Calculations on Ba2Cu3Ga (Pmm2) with HSE yield a softest optical mode frequency at q = 0 (negative if unstable) of 61.10 cm-1.

With DFT-LDA, we obtain for InYAuAg (F-43m) a softest optical mode frequency at q = 0 (negative if unstable) of 82.39 cm-1.

With r²SCAN, we obtain for NbV$_2$Al$_3$ (C2/m) a softest optical mode frequency at q = 0 (negative if unstable) of 177.2 cm-1.

Calculations on K2NiF4-type rubidium tetrafluorozincate (I4/mmm) with GGA-PBEsol yield a softest optical mode frequency at q = 0 (negative if unstable) of 75.13 cm-1, a mean electronic dielectric constant ε$_∞$ of 2.336, a mean long-wavelength refractive index of 1.528 and a birefringence n$_∥$ − n$_⊥$ relative to the optic axis of -0.012.